Calculated properties

Formula, Space group, Functional, Volume [Å³ per atom]
tetragonal Ga18 Nd4 Ni1, "I4/mmm, No. 139", PBE, 19.8